DFT results

When a $\mathrm{Ni_{i}}$ center in ScO (No. 59) is calculated with r²SCAN, the binding energy of an extra nickel atom to the host lattice is -1.16 eV, the partial atomic volume of a single added Ni atom is 12.9 Å³ and the M$_{tot}$(host cell + one Ni atom) − M$_{tot}$(host cell) is 1.74 μB. We ran r²SCAN on a $\mathrm{Ni_{i}}$ center in weberite-type TaLa$_3$O$_7$ (No. 63) and found that its binding energy of an extra nickel atom to the host lattice is -2.80 eV, its partial atomic volume of a single added Ni atom is 10.1 Å³ and its M$_{tot}$(host cell + one Ni atom) − M$_{tot}$(host cell) is 0.00 μB. We ran r²SCAN on a $\mathrm{Ni_{i}}$ center in Hf$_6$C$_5$ (No. 12) and found that its binding energy of an extra nickel atom to the host lattice is -2.05 eV, its partial atomic volume of a single added Ni atom is 9.7 Å³ and its M$_{tot}$(host cell + one Ni atom) − M$_{tot}$(host cell) is 0.00 μB. We ran r²SCAN on a $\mathrm{Ni_{i}}$ center in Nb$_{14}$S$_5$ (No. 62) and found that its binding energy of an extra nickel atom to the host lattice is -1.22 eV, its partial atomic volume of a single added Ni atom is 10.3 Å³ and its M$_{tot}$(host cell + one Ni atom) − M$_{tot}$(host cell) is 0.00 μB. When a $\mathrm{Ni_{i}}$ center in Fe$_2$RbP$_2$ (No. 139) is calculated with r²SCAN, the binding energy of an extra nickel atom to the host lattice is -1.29 eV, the partial atomic volume of a single added Ni atom is 9.2 Å³ and the M$_{tot}$(host cell + one Ni atom) − M$_{tot}$(host cell) is 0.00 μB. We ran r²SCAN on a $\mathrm{Ni_{i}}$ center in Zr$_4$C$_3$N (No. 166) and found that its binding energy of an extra nickel atom to the host lattice is -4.25 eV, its partial atomic volume of a single added Ni atom is 13.8 Å³ and its M$_{tot}$(host cell + one Ni atom) − M$_{tot}$(host cell) is 0.00 μB. We ran r2SCAN+rVV10 on a $\mathrm{Ni_{i}}$ center in Cd$_4$HgTe$_5$ (No. 160) and found that its binding energy of an extra nickel atom to the host lattice is -1.35 eV, its partial atomic volume of a single added Ni atom is -2.6 Å³ and its M$_{tot}$(host cell + one Ni atom) − M$_{tot}$(host cell) is 0.00 μB. When a $\mathrm{Ni_{i}}$ center in Zr$_4$HfC$_5$ (No. 139) is calculated with r²SCAN, the binding energy of an extra nickel atom to the host lattice is -4.32 eV, the partial atomic volume of a single added Ni atom is 14.8 Å³ and the M$_{tot}$(host cell + one Ni atom) − M$_{tot}$(host cell) is 0.00 μB. When a $\mathrm{Ni_{i}}$ center in Ni$_2$Si (No. 62) is calculated with r²SCAN, the binding energy of an extra nickel atom to the host lattice is -2.64 eV, the partial atomic volume of a single added Ni atom is 17.8 Å³ and the M$_{tot}$(host cell + one Ni atom) − M$_{tot}$(host cell) is 0.00 μB. We ran r2SCAN+U on a $\mathrm{Ni_{i}}$ center in UNiBa$_2$O$_6$ (No. 225) and found that its binding energy of an extra nickel atom to the host lattice is -2.61 eV, its partial atomic volume of a single added Ni atom is 15.8 Å³ and its M$_{tot}$(host cell + one Ni atom) − M$_{tot}$(host cell) is 0.00 μB. When a nickel interstitial defect (Niᵢ) in hafnium niobium oxide (HfNbO₄) (I4₁md) is calculated with r²SCAN, the binding energy of an extra nickel atom to the host lattice is -2.51 eV, the partial atomic volume of a single added Ni atom is 6.2 Å³ and the M$_{tot}$(host cell + one Ni atom) − M$_{tot}$(host cell) is 0.00 μB. We ran r²SCAN on a $\mathrm{Ni_{i}}$ center in Cu$_4$UThSi$_4$ (No. 123) and found that its binding energy of an extra nickel atom to the host lattice is -1.20 eV, its partial atomic volume of a single added Ni atom is 11.7 Å³ and its M$_{tot}$(host cell + one Ni atom) − M$_{tot}$(host cell) is 0.00 μB. We ran r²SCAN on a $\mathrm{Ni_{i}}$ center in Ti$_3$N$_2$ (No. 167) and found that its binding energy of an extra nickel atom to the host lattice is -2.96 eV, its partial atomic volume of a single added Ni atom is 10.9 Å³ and its M$_{tot}$(host cell + one Ni atom) − M$_{tot}$(host cell) is 0.00 μB. We ran BEEF-vdW on interstitial Ni in Nb4O5 (P42/nmc) and found that its binding energy of an extra nickel atom to the host lattice is -3.19 eV, its partial atomic volume of a single added Ni atom is 9.2 Å³ and its M$_{tot}$(host cell + one Ni atom) − M$_{tot}$(host cell) is 0.00 μB. We ran r²SCAN on a $\mathrm{Ni_{i}}$ center in alpha-Ta$_5$Si$_3$ and found that its binding energy of an extra nickel atom to the host lattice is -3.21 eV, its partial atomic volume of a single added Ni atom is 15.3 Å³ and its M$_{tot}$(host cell + one Ni atom) − M$_{tot}$(host cell) is 0.00 μB. When a $\mathrm{Ni_{i}}$ center in CdMgTe$_2$ (No. 115) is calculated with r2SCAN+rVV10, the binding energy of an extra nickel atom to the host lattice is -1.94 eV, the partial atomic volume of a single added Ni atom is 1.2 Å³ and the M$_{tot}$(host cell + one Ni atom) − M$_{tot}$(host cell) is 0.00 μB. When a $\mathrm{Ni_{i}}$ center in Zr$_6$N (No. 162) is calculated with r²SCAN, the binding energy of an extra nickel atom to the host lattice is -0.59 eV, the partial atomic volume of a single added Ni atom is 14.0 Å³ and the M$_{tot}$(host cell + one Ni atom) − M$_{tot}$(host cell) is 0.00 μB. We ran r2SCAN+rVV10 on interstitial Ni in Cd3Se2S (Cc) and found that its binding energy of an extra nickel atom to the host lattice is -1.86 eV, its partial atomic volume of a single added Ni atom is 12.4 Å³ and its M$_{tot}$(host cell + one Ni atom) − M$_{tot}$(host cell) is 0.00 μB. When interstitial Ni in ScTi2Al5 (I4/mmm) is calculated with revTPSS, the binding energy of an extra nickel atom to the host lattice is 0.10 eV, the partial atomic volume of a single added Ni atom is 12.3 Å³ and the M$_{tot}$(host cell + one Ni atom) − M$_{tot}$(host cell) is 0.00 μB. When a $\mathrm{Ni_{i}}$ center in MgB$_9$N (No. 166) is calculated with r²SCAN, the binding energy of an extra nickel atom to the host lattice is -3.08 eV, the partial atomic volume of a single added Ni atom is 7.7 Å³ and the M$_{tot}$(host cell + one Ni atom) − M$_{tot}$(host cell) is 0.00 μB. We ran r²SCAN on interstitial Ni in In2Al4O9 (P-3c1) (remark: may include the filling of a band, with the framework broken) and found that its binding energy of an extra nickel atom to the host lattice is -5.55 eV. We ran LDA on a $\mathrm{Ni_{i}}$ center in AlNb$_3$C$_2$ (No. 194) and found that its binding energy of an extra nickel atom to the host lattice is 0.14 eV, its partial atomic volume of a single added Ni atom is 6.0 Å³ and its M$_{tot}$(host cell + one Ni atom) − M$_{tot}$(host cell) is 0.00 μB. We ran r²SCAN on interstitial Ni in Ba4Nb2O9 (P63/m) and found that its binding energy of an extra nickel atom to the host lattice is -2.10 eV, its partial atomic volume of a single added Ni atom is 5.8 Å³ and its M$_{tot}$(host cell + one Ni atom) − M$_{tot}$(host cell) is 0.00 μB. We ran r²SCAN on a $\mathrm{Ni_{i}}$ center in GaTi$_3$C$_2$ MAX phase and found that its binding energy of an extra nickel atom to the host lattice is -0.34 eV, its partial atomic volume of a single added Ni atom is 6.9 Å³ and its M$_{tot}$(host cell + one Ni atom) − M$_{tot}$(host cell) is 0.00 μB. We ran r2SCAN+U on a nickel interstitial defect (Niᵢ) in CeMn₂Ge₄O₁₂ (P4/nbm) (remark: may include the filling of a band, with a doubt in its output) and found that its binding energy of an extra nickel atom to the host lattice is -0.45 eV. We ran r²SCAN on interstitial Ni in HfSi2O6 (C2/c) and found that its binding energy of an extra nickel atom to the host lattice is -3.55 eV, its partial atomic volume of a single added Ni atom is 6.4 Å³ and its M$_{tot}$(host cell + one Ni atom) − M$_{tot}$(host cell) is 0.00 μB.